Computed values

monoclinic GeAsTe3 (P2_1/m, #11) by r²SCAN+rVV10 => r.m.s. amplitude of vibration of germanium parallel to the a axis at 298 K 0.140 Å, RMS atomic displacement (Ge, b axis, 298 K) 0.125 Å, u_rms,∥c(Ge, 298 K) 0.145 Å, r.m.s. amplitude of vibration of arsenic parallel to the a axis at 298 K 0.154 Å, RMS atomic displacement (As, b axis, 298 K) 0.130 Å, u_rms,∥c(As, 298 K) 0.140 Å